orthorhombic Nb3W3Mo2 in Immm, No. 71
functional: r2SCAN
unscreened free-carrier plasma energy ħω_p: 7.36 eV
smallest eigenvalue of the unscreened plasma frequency tensor: 6.84 eV
lowest plasmon energy ħω_pl: 10.86 eV
plasmonic quality factor −ε1/ε2 at 633 nm: 0.16
opaque-surface solar absorptance α_sol: 34 %
daylight transmission at 10 nm thickness: 19 %